Formula, Space group, Case, Method, Ionization potential (IP) [eV]
SrLa2Ta2N6, #139, (001)-oriented surface, DFT-r2SCAN, 3.11